Computed values

Calculations on Ca2ZnGe in Fm-3m with r2SCAN yield a formation energy of -0.5 eV/atom. With r2SCAN, we obtain for Li7AsF4 in P4/mmm a formation energy of -2.3 eV/atom. Calculations on RbZn3Sb3 in Pm-3n with r²SCAN+rVV10 yield a formation energy of -0.2 eV/atom. With r²SCAN+rVV10, we obtain for KNbSe$_{2}$ in P$\bar{6}$m2 a formation energy of -1.2 eV/atom.